Simulation summary

a-Al2O3 (7.2 OH/nm²), reaction AsH3 → AsH2* + H*, 1.11 nm² surface unit cell; r²SCAN+rVV10 (remark: one patch of a glass that a learned potential made; the slab has a lower form); As–O separation at the saddle point for the bond that forms 2.11 Å; H–Al separation at the saddle point for the bond that forms 1.74 Å; As–H separation at the saddle point for the bond that breaks 1.92 Å; lower bound on ν_imag of the transition state 270 cm^-1